Calculated properties

| Crystal | Symmetry | Functional | Result |
|---|---|---|---|
| rhombohedral FeO$_{12}$P$_3$SnSr | R$\bar{3}$ | r²SCAN+U | distance to the next valence band of its spin 0.00 eV |
| monoclinic FeH$_4$Rb | C2/m | r2SCAN | mean Bader charge (Rb) 0.81 e; mean Bader charge (Fe) 0.62 e; mean Bader charge (H) -0.36 e |
| monoclinic In$_4$La$_3$Mg$_7$ | C2/m | r2SCAN | electrons per atom (filled shells, La 5d) 2.4; band centre from the Fermi level (filled shells, La 5d) -1.53 eV; electrons per atom (filled shells, La 4f) 0.1; band centre from the Fermi level (filled shells, La 4f) -1.03 eV; electrons per atom (filled shells, In 5s) 1.4; band centre from the Fermi level (filled shells, In 5s) -5.66 eV |
| TlCrOsO6 | P312 | r2SCAN | largest spin moment within a sphere 2.12 μB |
| orthorhombic MnO$_3$Zn | Pnma | r²SCAN+U | mean Bader charge (Zn) 1.39 e; mean Bader charge (Mn) 2.03 e; mean Bader charge (O) -1.14 e |
| tetragonal AgSn$_2$Zr | P4/nmm | r2SCAN | interband ε2 (3 eV) 17; interband ε2 (5 eV) 10 |
| monoclinic RhTa$_5$ | C2/m | r2SCAN | interband ε2 (0.5 eV) 76; interband ε2 (0.75 eV) 53; interband ε2 (1 eV) 46; interband ε2 (1.25 eV) 44; interband ε2 (1.5 eV) 38; interband ε2 (2 eV) 29 |
| tetragonal BPt$_2$Rh$_4$Sc$_2$ | I4/mmm | r2SCAN | resistivity times mean free path along worst axis 10.5 ×10⁻¹⁶ Ω m² |
| tetragonal GaIrPdZr | I$\bar{4}$m2 | r2SCAN | states at the Fermi level per eV per atom of its element (Zr 4d) 0.23; states at the Fermi level per eV per atom of its element (Ir 5d) 0.13; states at the Fermi level per eV per atom of its element (Pd 4d) 0.15; states at the Fermi level per eV per atom of its element (Ga 4s) 0.012; states at the Fermi level per eV per atom of its element (Ga 4p) 0.12 |
| monoclinic Ca$_3$Ir$_2$La$_2$ | C2/m | r2SCAN | wavelength (dip in reflectance) 460 nm; reflectance (dip in reflectance) 41 % |
| Fr5KH6 | C2/m | r²SCAN+rVV10 | formation energy -0.23 eV per atom |
| tetragonal Cm$_2$PoO$_2$ | I4/mmm | r2SCAN | field gradient Vzz (Po) -1.73 ×10²¹ V/m²; field gradient's asymmetry (Po) 0.00; field gradient Vzz (O) 0.21 ×10²¹ V/m²; field gradient's asymmetry (O) 0.00; quadrupole coupling size (O) 0.132 MHz; highest NQR line (O) 0.040 MHz |
| orthorhombic AlGeLaY | Amm2 | r2SCAN | interband ε2 (0.5 eV) 26; interband ε2 (0.75 eV) 19; interband ε2 (1 eV) 19; interband ε2 (1.25 eV) 17; interband ε2 (1.5 eV) 14; interband ε2 (2 eV) 15 |
| tetragonal MnMoNi$_2$ | I4/mmm | r2SCAN | log moment slope with log volume 1.62; hydrostatic bulk modulus 190 GPa |
| hexagonal Bi$_2$In$_2$Sr | P6$_3$/mmc | r²SCAN+rVV10 | volume 35.5 Å³ per atom |
| cubic F$_6$VZr | Fm$\bar{3}$m | r²SCAN+U | bulk modulus 82 GPa |